Computed values

According to PBEsol+U, Ag2UF6 (P-62m) has a net moment of 0.2 μB/atom. At the mBEEF level, NiCo3Zr2 (R-3m, #166) (+1.5% biaxial strain in the (10-10) plane) shows a calculated band gap of 0.0 eV.